First-principles data

| crystal | symmetry | case | method | remark | average electron effective mass [m0] |
|---|---|---|---|---|---|
| delafossite CuInO2 | R-3m | +1.12% shear strain between [0001] and [11-20] | PBEsol+D3 | doubtful: the gap is so narrow that the bands may be inverted | 0.44 |
| CsAuO | Cmcm | - | N12 | - | 1.09 |
| C26H8F4N4S2 | P21/c | - | LDA | doubtful: the gap is so narrow that the bands may be inverted | 2.35 |
| tetragonal SrSnO3 | I4/mcm | - | r2SCAN+D3(BJ) | - | 0.30 |
| Ca₂ZrSnS₆ | P2₁/c | +1.6% biaxial (001) strain at constant perpendicular cell length | GGA-PBEsol | - | 0.46 |
| ScAgHfS₄ | Imma | fixed ScAgHfSe₄ cell | GGA-PBEsol | - | 0.37 |
| Ba3SrGe2O8 | Amm2 | +3% shear strain between [100] and [010] | mBJ | - | 0.51 |
| C8H8ClNO6 | P-1 | at 2 GPa | LDA | - | 2.62 |